Within r2SCAN+rVV10, Rb₂P₂S₆ (Immm) is found to have an electron effective mass along c of 0.61 mₑ, a me* along a of 0.74 mₑ and a conduction-band effective mass along b of 2.8 mₑ.
Within r2SCAN, RhLa₂Ca₂ (P4/mmm) is found to have a volume of 36.8 Å³ per atom.